At the GFN1-xTB (tight binding) level, Ga4P2AsSb (R3m) shows a shear modulus (VRH average) of 26.52 GPa, a VRH-averaged elastic modulus E of 69.63 GPa, an elastic modulus C$_{11}$ of 98.97 GPa, an elastic modulus C$_{12}$ of 49.84 GPa, an elastic modulus C$_{13}$ of 34.97 GPa and an elastic modulus C$_{33}$ of 121.1 GPa.